r2SCAN+rVV10 run on amorphous InGaZnO4 with 6.9 OH per nm², surface Ga atom (bonded to 4 O, and to N of the adsorbate; 2.6 Å below the adsorbate-free surface's top heavy atom) beside intact adsorbed N2H4, coverage 0.86 per nm² (remark: one small patch, and a learned potential made the glass; the surface is metastable, as it has a lower form) finished: shortest Ga–O bond = 1.86 Å, largest bonded Ga–O distance = 1.98 Å, length of the Ga-N bond to the adsorbed species = 2.12 Å
r2SCAN+rVV10 run on silicon (100) surface in the 2×1 reconstruction with one chlorine atom bonded to each dimer atom, surface Si atom (bonded to Cl and 3 Si; 1.9 Å below the adsorbate-free surface's top heavy atom; one of 2 alike) beside reacted GaEt3 (split into C4H10ClGa (with Cl from the slab, with no bond to the surface) and C2H5 (on Si)), adsorbed at a surface density of 0.85 × 10¹⁴ per cm² (remark: other products may be lower) finished: bond length d(Si-Cl) = 2.06 Å, lower end of the Si–Si bond-length range = 2.35 Å, maximum Si–Si bond length = 2.42 Å
PBE0-D3(BJ)//ωB97X-D3(BJ) run on HfF2Cl → HfF2 + Cl (gas phase) (remark: not checked against measurements; the spin-orbit correction may lower a closed shell slightly too much) finished: bond dissociation energy D_0 = 5.24 eV
rev-vdW-DF2 run on process RhH(PF3)4(gas) + 9/2 O3(gas) → Rh(solid) + 4 POF3(gas) + 9/2 O2(gas) + 1/2 H2O(gas) (remark: this method missed its lab check, putting depositions too far uphill) finished: reaction energy from total electronic energies = -16.31 eV, free energy change of the reaction at 200 °C, 1 bar of each gas = -18.43 eV, free energy change of the reaction at 300 °C, 1 bar of each gas = -18.89 eV, free energy change of the reaction at 400 °C, 1 bar of each gas = -19.33 eV
r2SCAN+rVV10 run on non-crystalline LaAlO3, reaction La-O + NH3 → La-NH2 + H-O of one molecule with one La-O bond, at one 2.59 Å bond picked as typical, with the attacked La bonded to 7 O, and the leaving O to 1 Al and 3 La at angles of 92°, 99° and 102° to the bond, at the transition state (remark: a learned potential made the glass; other bonds change too; a higher saddle may lie on the way) finished: Bader charge on La at the site of attack = 2.14 e, Bader charge on the leaving O atom = -1.46 e, q_Bader(N of the molecule) = -1.40 e, Bader effective charge of the H atom that undergoes transfer = 0.54 e
ωB97M-V//ωB97X-D3(BJ) run on the gas-phase dissociation TiCl2(OH)2⁻ → TiCl(OH)2⁻ + Cl (remark: not checked against measurements; a ground state's spin is unsure) finished: dissociation energy at 0 K = 5.21 eV
r²SCAN run on As-site-doped InAs (F-43m) with 6.6×10²⁰ Te atoms per cm³ (3.7% of that sublattice), regular array of uncharged dopant atoms, r2SCAN+rVV10-optimized cell of the undoped host, spin-orbit effects omitted (remark: the same calculation in HSE06 missed its lab check; the sampled k-points may miss some valleys) finished: Fermi energy E_F above the valence-band maximum (VBM) = 1.486 eV, energy upshift ΔE of the fundamental absorption edge = 1.462 eV, electron optical effective mass = 0.239 m_0, bare plasma energy = 1.95 eV
LDA on r2SCAN geometries run on GaNi3 (Pm-3m), coherent twin interface on the (111) plane (remark: not checked against measurements) finished: fault energy per unit area = 11.6 mJ/m²
r2SCAN+rVV10 run on polar o-ZrO2 with 12.5% of the cations replaced by Ti, coherently strained (001) film, +2% biaxial, disorder represented by one Zr28Ti4O64 quasirandom cell, single ferroelectric domain, 1-axis long, 3-axis parallel to the fluorite-referenced polarization (remark: not checked against measurements; the polar phase is strongly distorted) finished: C11 = 153 GPa, C22 = 324 GPa, C33 = 332 GPa, C23 = 95 GPa, C13 = 32 GPa, C12 = 29 GPa
DD-PBE0 run on interstitial H in amorphous In-Ga-Zn oxide (In:Ga:Zn = 1:1:4), 156-atom sample no. 2, Fermi level at the conduction band minimum, against ½H2 (remark: a learned potential made the glass; the activation energy is too high, to judge by measurements) finished: combined formation (lowest) and long-range migration energy, E_f + E_b, in the +1 charge state = 0.50 eV
rev-vdW-DF2 run on C2H5_ads on platinum (111) (remark: this method missed its lab check) finished: ΔE_form (ref. CH4(g) and H2(g)) = 0.69 eV
PBEsol run on amorphous SiO2 with a surface OH density of 4.1 nm⁻², band of the bend of OH bonded to Si (the lower in wavenumber of 2 such; one mode per cell) at the reacting site after the step O-H* + O-SiMe2(NMe2)* → (O)2SiMe2* + HNMe2 (earlier: SiMe2(NMe2)2 binds at O-H and loses NMe2 as HNMe2), in-plane cell area of 1.5 nm² (remark: not checked against measurements; one small patch, and a learned potential made the glass; the product may have lower forms; rough, from few k-points) finished: per-cell infrared absorption intensity summed over x and y in the surface plane = 230 km/mol
ωB97M-V//ωB97X-D3(BJ) run on gaseous ReF3, name: rhenium trifluoride (remark: the singlet is spin-contaminated, so the true gap is probably about twice this) finished: electronic energy of the singlet state with respect to the triplet state = 0.40 eV
LDA on rescaled PBEsol geometries run on Ru (elemental ruthenium) (P63/mmc), (2-1-10) surface, non-reconstructed, misoriented from (10-10), terraces capped by a narrowly spaced plane pair, second most energetically favorable edge termination at the PBEsol level, its lowest-coordination site being Ru with 5 nearest neighbors (remark: not checked against measurements) finished: E_surf = 4.19 J/m2
harmonic transition-state theory on r2SCAN+rVV10//rev-vdW-DF2 run on reaction Ni(dmap)2* → Ni(dmap)* + dmap* on Al/Ni-terminated NiAl(110), dmap: 1-dimethylamino-2-propoxide (remark: the same calculation in rev-vdW-DF2 missed its lab check on barriers; the barrier may be far too high, as the path may not begin at the reactant's lowest pose; DFT didn't follow the whole path) finished: log10 k_fwd (s⁻¹) at 200 °C = 0.6, log10 k_fwd (s⁻¹) at 300 °C = 2.6, log10 k_fwd (s⁻¹) at 400 °C = 4.0, common logarithm of the rate constant of the back reaction in s⁻¹ per site, at 300 °C and unit coverages = -5.9, log10 of the reaction probability per incident gas molecule at 300 °C = 0.0
ωB97M(2)//PBE0-D3(BJ) run on gas-phase reaction SeH(vinyl) → SeH2 + C2H2 (remark: not checked against measurements) finished: enthalpy change of the reaction at 298 K = 131.1 kJ mol⁻¹